Simulation summary

Formula	System	Functional	Remark	QCC C_Q for Zn-67 [MHz]	η (EFG)
amorphous oxide of Ga and Zn in the atomic ratio 1:5	Zn atom (bonded to 5 O; 3.60 Å from the defect) at an O vacancy holding one H (charge +1; as H on metal; the missing O was bonded to 4 Zn; nearest metals Zn at 1.9 Å, Zn at 2.0 Å, Zn at 2.0 Å, Zn at 2.4 Å and Zn at 3.1 Å)	r²SCAN	such values missed their lab check; a learned potential made the glass	18.2	0.19